First-principles data

At the r2SCAN+rVV10 level, a (01-12)-oriented Bi3SrBa6KTe3 surface (R3, #146) (remark: perhaps lowered by a distortion) shows a surface energy of 0.55 J m⁻².
At the r²SCAN level, a (122)-oriented Ga3Y15TeS11 surface (P1, #1) shows a surface energy of 0.80 J m⁻².
At the r2SCAN+rVV10 level, the (001) surface of Y5Te4Se4 (C2/m) shows a surface energy of 0.22 J m⁻².
At the r2SCAN+D4 level, a (10-1)-oriented LiC32O4N2H33 surface (P1, #1) shows a surface energy of 0.15 J m⁻².
At the r²SCAN level, a (021)-oriented AgCaPO4 surface (Cmcm, #63) shows a surface energy of 0.79 J m⁻².
At the r²SCAN level, a (0001)-oriented AgScC2O6 surface (P63/m, #176) (alternative termination) (remark: may be polar) shows a surface energy of 0.85 J m⁻².
According to r²SCAN, the (001) surface of AgCu2SbSe4 (I-42m) has a surface energy of 0.29 J m⁻².
According to r²SCAN, a (110)-oriented HgCu2SiSeS3 surface (Cm, #8) has a surface energy of 0.42 J m⁻².
According to r²SCAN, the (102) surface of Ca4La6IrPd39Al10 (Pmm2) has a surface energy of 1.45 J m⁻².
According to r2SCAN+rVV10, a (0001)-oriented ZrIn2Se2 surface (P-3m1, #164) has a surface energy of 0.34 J m⁻².
According to r2SCAN+rVV10, a (110)-oriented InLi3Sb2 surface (I-42d, #122) has a surface energy of 0.57 J m⁻².
At the r²SCAN level, a (1-10)-oriented Cd16AuGe8Si8P31 surface (P1, #1) shows a surface energy of 0.74 J m⁻².
According to r2SCAN+U+rVV10, a (011)-oriented CrNaF6 surface (Pnma, #62) has a surface energy of 0.27 J m⁻².
At the r²SCAN level, a (10-11)-oriented Mn3N surface (P6322, #182) shows a surface energy of 1.65 J m⁻².
In experiments on GaAs (F-43m), the surface energy is 0.76 J/m² (single crystal, (110) face, double cantilever beam). According to DFT-LDA, a (11-20)-oriented 4H-gallium arsenide surface (P63mc, #186) has a surface energy of 0.75 J m⁻².
At the r²SCAN level, a (104)-oriented WTi2O surface (P4/nmm, #129) shows a surface energy of 2.31 J m⁻².
According to r²SCAN, a (110)-oriented Ga2Zn6Ni5 surface (I-43m, #217) (non-spin-polarized) has a surface energy of 1.45 J m⁻².
At the r2SCAN+U+rVV10 level, the (01-15) surface of RbFe(CO3)2 (R3) shows a surface energy of 0.44 J m⁻².
According to r²SCAN, a (102)-oriented LuB2C2 surface (P4/mbm, #127) has a surface energy of 1.91 J m⁻².
At the r²SCAN level, the (01-14) surface of Ga2AlP3 (P3m1) shows a surface energy of 0.96 J m⁻².
At the r²SCAN level, the (101) surface of Be2SnSiP4 (I-4) (remark: may be polar) shows a surface energy of 1.22 J m⁻².
According to GGA-PBEsol, a (10-12)-oriented PbGaPt4Y2 surface (P-3m1, #164) has a surface energy of 1.23 J m⁻².
At the r²SCAN level, the (10-10) surface of Fe2P-type Mn2P (P-62m) shows a surface energy of 1.66 J m⁻².
At the r²SCAN level, a (113)-oriented SrCaO4 surface (P4/mmm, #123) (remark: perhaps lowered by a distortion) shows a surface energy of 0.65 J m⁻².
According to r2SCAN+rVV10, a (100)-oriented Sn3Zn2CdN6 surface (I-4, #82) has a surface energy of 1.62 J m⁻².
At the r²SCAN level, a (210)-oriented SnNiSm surface (Pnma, #62) (non-spin-polarized) shows a surface energy of 1.21 J m⁻².
Experimentally, Na (Im-3m) has a mean surface energy of 0.28 J/m². At the r²SCAN level, the (221) face of sodium (Na) (P42/mnm, #136) shows a surface energy of 0.24 J m⁻².
According to r2SCAN+U+rVV10, a (010)-oriented Co5Na2O10 surface (P21/m, #11) has a surface energy of 0.65 J m⁻².
According to r²SCAN, a (1-10)-oriented V2Ni6O9 surface (P-1, #2) has a surface energy of 1.28 J m⁻².
According to r²SCAN, a (10-10)-oriented AlGa2Ni3 surface (P-3m1, #164) (non-spin-polarized) has a surface energy of 1.63 J m⁻².
According to r²SCAN, a (110)-oriented eta-Ni3W3C surface (non-spin-polarized) has a surface energy of 2.92 J m⁻².
At the r2SCAN+rVV10 level, a (-111)-oriented BaB38N38 surface (P-1, #2) shows a surface energy of 1.67 J m⁻².